crystal & symmetry & case & method & result \\
\hline
GaGe$_7$Ti$_4$ & C2, No. 5 & lead on the germanium site (Pb$_{\mathrm{Ge}}$) (site 1 of 5), 1/28 substitution & r2SCAN+rVV10+SOC & electronic DOS in a window of about ±0.4 eV centered on the Fermi energy 0.284 states/eV per atom \\
GeSi$_2$ & I4$_1$/amd, No. 141 & (101) surface, H-terminated 15.2 Å slab & DFT (LDA) & EA 3.83 eV \\